Computed values

Task: estimate the r²SCAN result for HfK2O3 [Cmcm] (remark: without LO-TO splitting).
Answer: top zone-centre optical mode 745 cm⁻¹